Simulation summary

SrAuAg2 (space group R3m) by DFT-PBEsol (remark: without LO-TO splitting) -> top zone-centre optical mode 165 cm-1
Ti4Ir3 (space group P63/m) by DFT-PBEsol (remark: without LO-TO splitting) -> top zone-centre optical mode 308 cm-1
FeRh2Ge (space group I4/mmm, #139) by DFT-PBEsol (remark: without LO-TO splitting) -> top zone-centre optical mode 227 cm-1
Rb5AgAs2 (space group R-3m) by PET-OMat-S (machine-learned potential) (remark: without LO-TO splitting) -> top zone-centre optical mode 184 cm-1
VMnRuZn (space group F-43m) by MACE-MPA-0 (machine-learned potential) (remark: without LO-TO splitting) -> top zone-centre optical mode 222 cm-1
SrCuInSe3 (space group P21/m) by DFT-PBEsol (remark: without LO-TO splitting) -> top zone-centre optical mode 203 cm-1
Y5ScAl4 (space group P4/mmm, #123) by DFT-PBEsol (remark: without LO-TO splitting) -> top zone-centre optical mode 238 cm-1
Ti6Sn2O (space group P-3m1, #164) by DFT-PBEsol (remark: without LO-TO splitting) -> top zone-centre optical mode 510 cm-1
Mg8La (space group I4/mmm, #139) by SevenNet-0 (machine-learned potential) (remark: doubtful: it relaxed to a cell whose proportions differ from the given one's by over 8%; without LO-TO splitting) -> top zone-centre optical mode 211 cm-1
Pd3Ag4 (space group Immm) by PET-MAD-S 1.6 (machine-learned potential) (remark: without LO-TO splitting) -> top zone-centre optical mode 186 cm-1
MgYAu2Zn2 (space group P-3m1, #164) by PET-MAD-S 1.6 (machine-learned potential) (remark: without LO-TO splitting) -> top zone-centre optical mode 236 cm-1
In6N3PAs2 (space group P31m, #157) by DFT-PBEsol (remark: without LO-TO splitting) -> top zone-centre optical mode 490 cm-1
RuCoCuAl (space group F-43m, #216) by DFT-PBEsol (remark: without LO-TO splitting) -> top zone-centre optical mode 337 cm-1
Sc6Sb3AsSe2 (space group C2/m, #12) by DFT-PBEsol (remark: without LO-TO splitting) -> top zone-centre optical mode 246 cm-1
GeSb2Se2Te2 (space group R-3m, #166) by DFT-PBEsol (remark: without LO-TO splitting) -> top zone-centre optical mode 175 cm-1
CaScZnGa (space group F-43m, #216) by PET-OMat-S (machine-learned potential) (remark: without LO-TO splitting) -> top zone-centre optical mode 210 cm-1
Ba2SrAu6 (space group P6/mmm, #191) by DFT-PBEsol (remark: without LO-TO splitting) -> top zone-centre optical mode 134 cm-1
ordered In0.5Ga0.5P0.25Sb0.75 (space group R-3m, #166) by DFT-PBEsol (remark: without LO-TO splitting) -> top zone-centre optical mode 180 cm-1
Mg2Sc3Pd4 (space group P-3m1, #164) by DFT-PBEsol (remark: without LO-TO splitting) -> top zone-centre optical mode 270 cm-1
CsGaBiH (space group P3m1) by DFT (r2SCAN) (remark: without LO-TO splitting) -> top zone-centre optical mode 1600 cm-1
YHfNi (space group P4/nmm) by MACE-MPA-0 (machine-learned potential) (remark: without LO-TO splitting) -> top zone-centre optical mode 185 cm-1
ScHfIrCo (space group F-43m, #216) by PET-OMat-S (machine-learned potential) (remark: without LO-TO splitting) -> top zone-centre optical mode 245 cm-1
CaPdIn2 (space group Cmcm) by DFT-PBEsol (remark: without LO-TO splitting) -> top zone-centre optical mode 193 cm-1
LaZn5Ga2 (space group Immm, #71) by MACE-MPA-0 (machine-learned potential) (remark: without LO-TO splitting) -> top zone-centre optical mode 217 cm-1